First-principles data

WMo2Si6 (space group C222) / DFT-PBEsol (remark: doubtful) / Voigt–Reuss–Hill shear modulus 159.0 GPa / Hill-averaged Young's modulus 386.4 GPa / Hill-averaged Poisson ratio 0.215 / longitudinal sound speed in the polycrystalline material 7.608 km s⁻¹ / isotropic aggregate VS 4.584 km s⁻¹ / Debye temperature (elastic) 637.4 K
indium gallium sulfide InGaS₃ (space group R3c, rhombohedral) / PET-OMAD-S (machine-learned potential) / Voigt–Reuss–Hill shear modulus 26.06 GPa / Hill-averaged Young's modulus 70.45 GPa / elastic constant C11 137.5 GPa / elastic constant C12 69.10 GPa / elastic constant C13 46.35 GPa / elastic constant C33 120.0 GPa
In9Al2GaN12 (space group P31m) / GFN1-xTB (tight binding) / Voigt–Reuss–Hill shear modulus 30.68 GPa / Hill-averaged Young's modulus 81.71 GPa / highest phonon frequency at q = 0 for the cell used in the calculation 496.3 cm⁻¹ / enthalpy of mixing ΔH_mix from the P3m1 end members In₃AlN₄ and In₃GaN₄ -7.632 meV atom⁻¹
Ga₅AlP₃Sb₃ (space group P3m1, trigonal) / PET-OMat-S (machine-learned potential) / Voigt–Reuss–Hill shear modulus 31.26 GPa / Hill-averaged Young's modulus 79.04 GPa / elastic constant C11 99.35 GPa / elastic constant C12 37.38 GPa / elastic constant C13 27.90 GPa / elastic constant C33 118.4 GPa
Ga4Al4N5P3 (space group Pm) / DFT-PBE (remark: doubtful) / Voigt–Reuss–Hill shear modulus 71.80 GPa / Hill-averaged Young's modulus 180.0 GPa / Hill-averaged Poisson ratio 0.253 / Vickers hardness HV from an empirical formula 10.84 GPa
IrPtSi2 (space group Pmc21) / PET-OMAD-S (machine-learned potential) / Voigt–Reuss–Hill shear modulus 83.71 GPa / Hill-averaged Young's modulus 220.7 GPa
Cd4S2TeSe (space group Pm) / DFT (LDA) / Voigt–Reuss–Hill shear modulus 17.01 GPa / Hill-averaged Young's modulus 46.37 GPa / highest phonon frequency at q = 0 for the cell used in the calculation 281.9 cm⁻¹ / Hill-averaged Poisson ratio 0.363 / longitudinal sound speed in the polycrystalline material 3.797 km s⁻¹ / isotropic aggregate VS 1.759 km s⁻¹
Ru₇Ir₃ intermetallic (space group P3m1, trigonal) / MACE-MPA-0 (machine-learned potential) / Voigt–Reuss–Hill shear modulus 211.8 GPa / Hill-averaged Young's modulus 535.7 GPa / elastic constant C11 716.3 GPa / elastic constant C12 240.1 GPa / elastic constant C13 218.9 GPa / elastic constant C33 631.2 GPa
Cd6TeS3Se2 (space group Cm) / SevenNet-l3i5 (machine-learned potential) / Voigt–Reuss–Hill shear modulus 13.85 GPa / Hill-averaged Young's modulus 37.86 GPa / highest phonon frequency at q = 0 for the cell used in the calculation 259.3 cm⁻¹ / enthalpy of mixing ΔH_mix from the Cm end members Cd₃S₂Se and Cd₃Te₂Se 9.024 meV atom⁻¹ / Hill-averaged Poisson ratio 0.366 / longitudinal sound speed in the polycrystalline material 3.609 km s⁻¹
Hf₂SnS₃Se₃ (space group Cm, monoclinic) / PET-OMat-S+D3(BJ) (machine-learned potential) / Voigt–Reuss–Hill shear modulus 23.23 GPa / Hill-averaged Young's modulus 58.12 GPa / Hill-averaged Poisson ratio 0.251
indium vanadium carbide InVC₂ (space group P6₃mc, hexagonal) / PET-OMat-S (machine-learned potential) / Voigt–Reuss–Hill shear modulus 41.22 GPa / Hill-averaged Young's modulus 112.0 GPa / elastic constant C11 214.1 GPa / elastic constant C12 128.5 GPa / elastic constant C13 82.69 GPa / elastic constant C33 186.9 GPa
GaBP₂ (space group R3m, rhombohedral) / DFT (LDA) / Voigt–Reuss–Hill shear modulus 84.06 GPa / Hill-averaged Young's modulus 203.4 GPa / elastic constant C11 222.3 GPa / elastic constant C12 54.36 GPa / elastic constant C13 53.00 GPa
α-gallium fluoride / DFT-PBE / Voigt–Reuss–Hill shear modulus 42.66 GPa / Hill-averaged Young's modulus 91.82 GPa / elastic constant C11 80.95 GPa / elastic constant C12 -18.08 GPa / elastic constant C13 30.49 GPa / elastic constant C33 119.6 GPa
Mg4Cd4S4Te3Se (space group Imm2) / PET-OMAD-S (machine-learned potential) / Voigt–Reuss–Hill shear modulus 14.23 GPa / Hill-averaged Young's modulus 38.79 GPa / highest phonon frequency at q = 0 for the cell used in the calculation 327.4 cm⁻¹ / enthalpy of mixing ΔH_mix from the Pmm2 end members MgCdSSe and MgCdSTe 5.238 meV atom⁻¹
YInScAlN₄ (space group Cm, monoclinic) / PET-OMat-S (machine-learned potential) / Voigt–Reuss–Hill shear modulus 45.47 GPa / Hill-averaged Young's modulus 122.0 GPa / highest phonon frequency at q = 0 for the cell used in the calculation 635.8 cm⁻¹ / Hill-averaged Poisson ratio 0.342 / longitudinal sound speed in the polycrystalline material 6.375 km s⁻¹ / isotropic aggregate VS 3.124 km s⁻¹
HfZr₃Si₄Se₂S₂ (space group I4mm, tetragonal) / DFT-PBEsol (remark: doubtful) / Voigt–Reuss–Hill shear modulus 82.96 GPa / Hill-averaged Young's modulus 203.3 GPa / Hill-averaged Poisson ratio 0.225 / longitudinal sound speed in the polycrystalline material 6.088 km s⁻¹ / isotropic aggregate VS 3.625 km s⁻¹ / Debye temperature (elastic) 462.5 K
magnesium tin sulfide Mg₂SnS₃ (space group Immm, orthorhombic) / SevenNet-l3i5 (machine-learned potential) / Voigt–Reuss–Hill shear modulus 27.51 GPa / Hill-averaged Young's modulus 71.47 GPa / Hill-averaged Poisson ratio 0.299 / longitudinal sound speed in the polycrystalline material 5.159 km s⁻¹ / isotropic aggregate VS 2.763 km s⁻¹ / Debye temperature (elastic) 337.1 K
Ti₂TaVGe₄Si₄ (space group C222, orthorhombic) / PET-OMat-S (machine-learned potential) / Voigt–Reuss–Hill shear modulus 100.8 GPa / Hill-averaged Young's modulus 244.5 GPa / highest phonon frequency at q = 0 for the cell used in the calculation 358.0 cm⁻¹ / enthalpy of mixing ΔH_mix from the F222 end members TiTaGe₂Si₂ and TiVGe₂Si₂ 1.201 meV atom⁻¹ / Hill-averaged Poisson ratio 0.213 / longitudinal sound speed in the polycrystalline material 6.388 km s⁻¹
Li₄Ag₄S₃O (space group Imm2, orthorhombic) / SevenNet-0 (machine-learned potential) / Voigt–Reuss–Hill shear modulus 8.32 GPa / Hill-averaged Young's modulus 23.16 GPa / highest phonon frequency at q = 0 for the cell used in the calculation 483.2 cm⁻¹ / Hill-averaged Poisson ratio 0.392 / longitudinal sound speed in the polycrystalline material 3.498 km s⁻¹ / isotropic aggregate VS 1.474 km s⁻¹
Si₄GeCSn₂ (space group Cm, monoclinic) / PET-OMAD-S (machine-learned potential) / Voigt–Reuss–Hill shear modulus 42.96 GPa / Hill-averaged Young's modulus 109.4 GPa / highest phonon frequency at q = 0 for the cell used in the calculation 654.9 cm⁻¹ / enthalpy of mixing ΔH_mix from the Cm end members Si₂GeSn and Si₂CSn 3.473 meV atom⁻¹ / Hill-averaged Poisson ratio 0.273 / longitudinal sound speed in the polycrystalline material 5.610 km s⁻¹
In₂SbAs (space group P4̄m2, tetragonal) / DFT-PBE (remark: doubtful) / Voigt–Reuss–Hill shear modulus 19.84 GPa / Hill-averaged Young's modulus 51.40 GPa / Hill-averaged Poisson ratio 0.295 / longitudinal sound speed in the polycrystalline material 3.586 km s⁻¹ / isotropic aggregate VS 1.933 km s⁻¹ / Debye temperature (elastic) 199.6 K
Ti2GaAl (space group Pmmm) / PET-OMAD-S (machine-learned potential) / Voigt–Reuss–Hill shear modulus 61.51 GPa / Hill-averaged Young's modulus 156.3 GPa
strontium lanthanum silicide SrLaSi₄ (space group P2/c, monoclinic) / MACE-MPA-0 (machine-learned potential) / Voigt–Reuss–Hill shear modulus 33.87 GPa / Hill-averaged Young's modulus 87.11 GPa / highest phonon frequency at q = 0 for the cell used in the calculation 366.5 cm⁻¹ / enthalpy of mixing ΔH_mix from the I41/amd end members SrSi₂ and LaSi₂ 20.84 meV atom⁻¹
PdPtCu₆ intermetallic (space group Fm3̄m, cubic) / PET-OMat-S (machine-learned potential) / Voigt–Reuss–Hill shear modulus 58.35 GPa / Hill-averaged Young's modulus 156.4 GPa / highest phonon frequency at q = 0 for the cell used in the calculation 244.4 cm⁻¹ / enthalpy of mixing ΔH_mix from the Pm3̄m end members PtCu₃ and PdCu₃ -5.435 meV atom⁻¹
In₃P₂As (space group Pm, monoclinic) / GFN1-xTB (tight binding) / Voigt–Reuss–Hill shear modulus 20.42 GPa / Hill-averaged Young's modulus 55.25 GPa
hafnium tin sulfide HfSn₄S₁₀ (space group C2/m, monoclinic) / MACE-MPA-0+D3(BJ) (machine-learned potential) / Voigt–Reuss–Hill shear modulus 25.21 GPa / Hill-averaged Young's modulus 63.37 GPa / Hill-averaged Poisson ratio 0.257
Fe2Te3Se (space group Pm) / PET-OMat-S (machine-learned potential) / Voigt–Reuss–Hill shear modulus 68.90 GPa / Hill-averaged Young's modulus 170.2 GPa / highest phonon frequency at q = 0 for the cell used in the calculation 273.2 cm⁻¹ / enthalpy of mixing ΔH_mix from the Pnnm end members FeTe₂ and FeSe₂ 26.34 meV atom⁻¹ / Hill-averaged Poisson ratio 0.235 / longitudinal sound speed in the polycrystalline material 5.021 km s⁻¹
TaV₃Zr₄C₄N₄ (space group P3m1, trigonal) / SevenNet-l3i5 (machine-learned potential) / Voigt–Reuss–Hill shear modulus 87.18 GPa / Hill-averaged Young's modulus 233.8 GPa / elastic constant C11 349.3 GPa / elastic constant C12 163.6 GPa / elastic constant C13 166.3 GPa / elastic constant C33 566.2 GPa
MgSiO₃ (magnesium metasilicate) (space group R3c, rhombohedral) / rigid-ion Morse (force field) / Voigt–Reuss–Hill shear modulus 93.32 GPa / Hill-averaged Young's modulus 243.6 GPa / elastic constant C11 423.4 GPa / elastic constant C12 175.0 GPa / elastic constant C13 97.79 GPa / elastic constant C33 323.8 GPa [experiment: MgSiO3 (orthorhombic): shear modulus = 75.67 GPa (single crystal, 298 K, Hill average from single-crystal elastic constants, Brillouin scattering); MgSiO3 (phase not stated): Young's modulus = 90 GPa (ceramic)]
Y₄P₃S (space group Pm3̄m, cubic) / SevenNet-0 (machine-learned potential) / Voigt–Reuss–Hill shear modulus 44.58 GPa / Hill-averaged Young's modulus 115.1 GPa / highest phonon frequency at q = 0 for the cell used in the calculation 282.9 cm⁻¹ / enthalpy of mixing ΔH_mix from the Fm3̄m end members YS and YP -53.51 meV atom⁻¹
Zn₃SSeTe (space group P3m1, trigonal) / MACE-MPA-0 (machine-learned potential) / Voigt–Reuss–Hill shear modulus 22.03 GPa / Hill-averaged Young's modulus 57.59 GPa / elastic constant C11 84.28 GPa / elastic constant C12 33.55 GPa / elastic constant C13 27.88 GPa / elastic constant C33 101.1 GPa
TaSiC2 (space group P63mc) / SevenNet-l3i5 (machine-learned potential) / Voigt–Reuss–Hill shear modulus 67.02 GPa / Hill-averaged Young's modulus 179.2 GPa / elastic constant C11 305.2 GPa / elastic constant C12 123.9 GPa / elastic constant C13 123.6 GPa / elastic constant C33 294.4 GPa